CHCHCHCHC adsorbed on the Ru(0001) surface by rev-vdW-DF2 => d_min(C–Ru), adsorbate C to surface Ru 1.97 Å, d_min(H–Ru), adsorbate H to surface Ru 1.91 Å, max. C-C bond length (adsorbate) 1.44 Å, r_max(C–H), adsorbate-internal bonds 1.18 Å